DFT (r2SCAN) predicts that Be-doped 4H-SiC (P6₃mc, 1.56% of C sites substituted, 7.6×10²⁰ cm⁻³) (periodically repeated neutral dopants, k site coordinated by 4 Si, r2SCAN lattice constants of the pristine host, site symmetry 3m, no SOC) (remark: not checked against measurements; another form is close in energy, and other methods may prefer it; the valence band edge is ill-defined) has a doping-induced valence-band-edge shift ΔEv for the lowest split component (majority spin) of -0.131 eV, a spectral weight, lowest split VBM level (majority spin) of 71 %, a ΔE on doping, 2nd-lowest split VBM level (majority spin) of 0.591 eV and a majority-spin spectral weight of the second-lowest level of the split valence band edge of 26 %.
DFT (r2SCAN) gives F on O's site next to Sn on Zn's site in wurtzite ZnO (P63mc) (in its lowest form at each charge) (remark: the pair may not be bound; not checked against measurements) a lowest diagonal component of the elastic dipole tensor in its principal axes, for charge state +3 and a Fermi level at the valence band edge (positive if it swells the crystal) of 18.4 eV, an intermediate principal component of the defect elastic dipole in charge state +3, Fermi energy at the valence-band maximum, positive for a defect that expands the host of 25.2 eV and an elastic dipole tensor, max. principal value (q = +3, EF at VBM, > 0 for expansion) of 25.2 eV.
rev-vdW-DF2 predicts that the reaction MoN(PF3)2* → MoN(PF3)* + PF3* on Mo/N-terminated β-Mo2N(001) (remark: the barrier may be too low, as DFT didn't follow the whole path; an earlier saddle may be higher) has a stretched Mo-F bond length in the TS geometry (bond breaking) of 2.69 Å, a magnitude of the TS imaginary frequency with the slab atoms held fixed of 39 cm⁻¹, a net QTAIM charge on the adsorbate in the transition state of -1.10 e and a zero-point energy correction to the forward activation energy of 0.01 eV.
DD-r2SCAN predicts that C on N's site next to a vacancy of N in Si2N2O (Cmc21) (in its lowest form at each charge) (remark: the pair may not be bound; not checked against measurements) has a lowest diagonal component of the elastic dipole tensor in its principal axes, for charge state -2 and a Fermi level at the valence band edge (positive if it swells the crystal) of -9.7 eV, an intermediate principal component of the defect elastic dipole in charge state -2, Fermi energy at the valence-band maximum, positive for a defect that expands the host of 8.9 eV and an elastic dipole tensor, max. principal value (q = -2, EF at VBM, > 0 for expansion) of 26.7 eV.